Calculated properties

Crystal, System, Functional, Result
an isolated pair of neutral He and Tc atoms, "lowest electronic state found, spin-unrestricted", scalar-relativistic r2SCAN, expectation value of S² at a separation of 2.2 Å 8.76; expectation value of S² at a separation of 2.4 Å 8.76; expectation value of S² at a separation of 2.6 Å 8.76
isolated system of one neutral iron atom and one neutral cesium atom, "lowest electronic state found, spin-unrestricted", scalar-relativistic r2SCAN, expectation value of S² at a separation of 0.3 Å 0.75; expectation value of S² at a separation of 0.35 Å 3.76; expectation value of S² at a separation of 0.4 Å 0.75; expectation value of S² at a separation of 0.45 Å 0.75; expectation value of S² at a separation of 0.5 Å 0.76; expectation value of S² at a separation of 0.6 Å 0.76
isolated system of one neutral silver atom and one neutral cesium atom, "lowest electronic state found, spin-unrestricted", scalar-relativistic r2SCAN, expectation value of S² at a separation of 1.4 Å 0.00; expectation value of S² at a separation of 1.5 Å 0.00; expectation value of S² at a separation of 1.6 Å 0.00; expectation value of S² at a separation of 1.8 Å 0.00; expectation value of S² at a separation of 2 Å 0.00; expectation value of S² at a separation of 2.2 Å 0.00
isolated system of one neutral beryllium atom and one neutral sodium atom, "lowest electronic state found, spin-unrestricted", scalar-relativistic r2SCAN, expectation value of S² at a separation of 0.05 Å 3.75; expectation value of S² at a separation of 0.07 Å 0.76; expectation value of S² at a separation of 0.1 Å 0.76; expectation value of S² at a separation of 0.125 Å 3.76; expectation value of S² at a separation of 0.15 Å 3.75; expectation value of S² at a separation of 0.2 Å 3.75
isolated system of one neutral krypton atom and one neutral bismuth atom, "lowest electronic state found, spin-unrestricted", scalar-relativistic r2SCAN, expectation value of S² at a separation of 0.8 Å 0.76; expectation value of S² at a separation of 0.9 Å 0.76; expectation value of S² at a separation of 1 Å 0.76; expectation value of S² at a separation of 1.1 Å 0.76; expectation value of S² at a separation of 1.2 Å 0.76; expectation value of S² at a separation of 1.3 Å 0.76
isolated system of one neutral helium atom and one neutral nitrogen atom, "lowest electronic state found, spin-unrestricted", scalar-relativistic r2SCAN, expectation value of S² at a separation of 1.2 Å 0.76; expectation value of S² at a separation of 1.3 Å 3.75; expectation value of S² at a separation of 1.4 Å 3.75; expectation value of S² at a separation of 1.5 Å 3.75; expectation value of S² at a separation of 1.6 Å 3.75; expectation value of S² at a separation of 1.8 Å 3.75
an isolated pair of neutral K and Ga atoms, "lowest electronic state found, spin-unrestricted", scalar-relativistic r2SCAN, expectation value of S² at a separation of 1.1 Å 2.01; expectation value of S² at a separation of 1.2 Å 2.01; expectation value of S² at a separation of 1.3 Å 2.01; expectation value of S² at a separation of 1.4 Å 2.01; expectation value of S² at a separation of 1.5 Å 2.01; expectation value of S² at a separation of 1.6 Å 2.02
isolated system of one neutral silicon atom and one neutral gallium atom, "lowest electronic state found, spin-unrestricted", scalar-relativistic r2SCAN, expectation value of S² at a separation of 1.1 Å 0.76; expectation value of S² at a separation of 1.2 Å 0.76; expectation value of S² at a separation of 1.3 Å 0.76; expectation value of S² at a separation of 1.4 Å 0.76; expectation value of S² at a separation of 1.5 Å 0.76; expectation value of S² at a separation of 1.6 Å 0.76
an isolated pair of neutral Co and Hf atoms, "lowest electronic state found, spin-unrestricted", scalar-relativistic r2SCAN, expectation value of S² at a separation of 1.3 Å 0.76; expectation value of S² at a separation of 1.4 Å 0.76; expectation value of S² at a separation of 1.5 Å 0.76; expectation value of S² at a separation of 1.6 Å 0.76; expectation value of S² at a separation of 1.8 Å 0.77; expectation value of S² at a separation of 2 Å 0.98
isolated system of one neutral sodium atom and one neutral nickel atom, "lowest electronic state found, spin-unrestricted", scalar-relativistic r2SCAN, expectation value of S² at a separation of 1 Å 0.75; expectation value of S² at a separation of 1.1 Å 0.76; expectation value of S² at a separation of 1.2 Å 0.76; expectation value of S² at a separation of 1.3 Å 0.77; expectation value of S² at a separation of 1.4 Å 0.77; expectation value of S² at a separation of 1.5 Å 0.77
isolated system of one neutral arsenic atom and one neutral hafnium atom, "lowest electronic state found, spin-unrestricted", scalar-relativistic r2SCAN, expectation value of S² at a separation of 1.4 Å 1.43; expectation value of S² at a separation of 1.5 Å 1.40; expectation value of S² at a separation of 1.6 Å 1.14; expectation value of S² at a separation of 1.8 Å 0.76; expectation value of S² at a separation of 2 Å 0.76; expectation value of S² at a separation of 2.2 Å 0.76
isolated system of one neutral boron atom and one neutral fluorine atom, "lowest electronic state found, spin-unrestricted", scalar-relativistic r2SCAN, expectation value of S² at a separation of 0.25 Å 2.00; expectation value of S² at a separation of 0.3 Å 2.00; expectation value of S² at a separation of 0.35 Å 2.00; expectation value of S² at a separation of 0.4 Å 0.76; expectation value of S² at a separation of 0.45 Å 0.00; expectation value of S² at a separation of 0.5 Å 0.00
isolated system of one neutral rhodium atom and one neutral mercury atom, "lowest electronic state found, spin-unrestricted", scalar-relativistic r2SCAN, expectation value of S² at a separation of 0.9 Å 0.77; expectation value of S² at a separation of 1 Å 0.84; expectation value of S² at a separation of 1.1 Å 8.76; expectation value of S² at a separation of 1.2 Å 2.17; expectation value of S² at a separation of 1.3 Å 1.32; expectation value of S² at a separation of 1.4 Å 0.84
isolated system of one neutral aluminum atom and one neutral phosphorus atom, "lowest electronic state found, spin-unrestricted", scalar-relativistic r2SCAN, expectation value of S² at a separation of 1.5 Å 0.00; expectation value of S² at a separation of 1.6 Å 0.00; expectation value of S² at a separation of 1.8 Å 0.00; expectation value of S² at a separation of 2 Å 2.01
isolated system of one neutral zinc atom and one neutral iridium atom, "lowest electronic state found, spin-unrestricted", scalar-relativistic r2SCAN, expectation value of S² at a separation of 0.35 Å 0.75; expectation value of S² at a separation of 0.4 Å 0.75; expectation value of S² at a separation of 0.45 Å 0.75; expectation value of S² at a separation of 0.5 Å 0.75; expectation value of S² at a separation of 0.6 Å 0.75; expectation value of S² at a separation of 0.7 Å 0.76
isolated system of one neutral arsenic atom and one neutral rubidium atom, "lowest electronic state found, spin-unrestricted", scalar-relativistic r2SCAN, expectation value of S² at a separation of 2.2 Å 0.00; expectation value of S² at a separation of 2.4 Å 2.01; expectation value of S² at a separation of 2.6 Å 2.01; expectation value of S² at a separation of 2.8 Å 2.01
isolated system of one neutral sodium atom and one neutral zirconium atom, "lowest electronic state found, spin-unrestricted", scalar-relativistic r2SCAN, expectation value of S² at a separation of 0.2 Å 0.75; expectation value of S² at a separation of 0.25 Å 0.75; expectation value of S² at a separation of 0.3 Å 0.75; expectation value of S² at a separation of 0.35 Å 0.75; expectation value of S² at a separation of 0.4 Å 0.75; expectation value of S² at a separation of 0.45 Å 0.76
an isolated pair of neutral K and Hf atoms, "lowest electronic state found, spin-unrestricted", scalar-relativistic r2SCAN, expectation value of S² at a separation of 0.3 Å 3.76; expectation value of S² at a separation of 0.35 Å 3.76; expectation value of S² at a separation of 0.4 Å 3.76; expectation value of S² at a separation of 0.45 Å 0.77; expectation value of S² at a separation of 0.5 Å 0.77; expectation value of S² at a separation of 0.6 Å 3.75
isolated system of one neutral arsenic atom and one neutral bismuth atom, "lowest electronic state found, spin-unrestricted", scalar-relativistic r2SCAN, expectation value of S² at a separation of 1.4 Å 0.00; expectation value of S² at a separation of 1.5 Å 0.00; expectation value of S² at a separation of 1.6 Å 0.00; expectation value of S² at a separation of 1.8 Å 0.00; expectation value of S² at a separation of 2 Å 0.00; expectation value of S² at a separation of 2.2 Å 0.00
isolated system of one neutral strontium atom and one neutral antimony atom, "lowest electronic state found, spin-unrestricted", scalar-relativistic r2SCAN, expectation value of S² at a separation of 0.7 Å 0.75; expectation value of S² at a separation of 0.8 Å 0.75; expectation value of S² at a separation of 0.9 Å 0.75; expectation value of S² at a separation of 1 Å 0.75; expectation value of S² at a separation of 1.1 Å 0.75; expectation value of S² at a separation of 1.2 Å 0.75
an isolated pair of neutral Sr and Os atoms, "lowest electronic state found, spin-unrestricted", scalar-relativistic r2SCAN, expectation value of S² at a separation of 1.4 Å 0.00; expectation value of S² at a separation of 1.5 Å 0.00; expectation value of S² at a separation of 1.6 Å 0.00; expectation value of S² at a separation of 1.8 Å 2.02; expectation value of S² at a separation of 2 Å 2.04; expectation value of S² at a separation of 2.2 Å 2.06
isolated system of one neutral oxygen atom and one neutral iodine atom, "lowest electronic state found, spin-unrestricted", scalar-relativistic r2SCAN, expectation value of S² at a separation of 1.1 Å 0.76; expectation value of S² at a separation of 1.2 Å 0.75; expectation value of S² at a separation of 1.3 Å 0.75; expectation value of S² at a separation of 1.4 Å 0.76; expectation value of S² at a separation of 1.5 Å 0.76; expectation value of S² at a separation of 1.6 Å 0.76
an isolated pair of neutral F and Bi atoms, "lowest electronic state found, spin-unrestricted", scalar-relativistic r2SCAN, expectation value of S² at a separation of 0.6 Å 0.00; expectation value of S² at a separation of 0.7 Å 0.00; expectation value of S² at a separation of 0.8 Å 0.00; expectation value of S² at a separation of 0.9 Å 2.01; expectation value of S² at a separation of 1 Å 2.01; expectation value of S² at a separation of 1.1 Å 2.01
an isolated pair of neutral Cd and Sb atoms, "lowest electronic state found, spin-unrestricted", scalar-relativistic r2SCAN, expectation value of S² at a separation of 2.4 Å 0.76; expectation value of S² at a separation of 2.6 Å 3.76; expectation value of S² at a separation of 2.8 Å 3.77